{"formula": "MgBe2Zn2S5", "sg": "R3m", "xc": "DD-r²SCANH", "calculated band gap [eV]": 4.63}
{"formula": "ZnGaAsS", "sg": "R3m", "xc": "vdW-DF-cx", "calculated band gap [eV]": 1.13}